DFT results

Calculations on tris(acetylacetonato)ruthenium adsorbed on clean copper (111) surface (1.48 nm² cell) with r2SCAN+rVV10 (remark: a lower, reacted state exists) yield a shortest distance from the molecule's O to the surface's Cu of 2.13 Å, a shortest distance from the molecule's C to the surface's Cu of 2.32 Å, an elongation of the molecule's most stretched Ru-O bond on adsorption of 4 % and a net Bader charge of the adsorbed molecule of -0.54 e.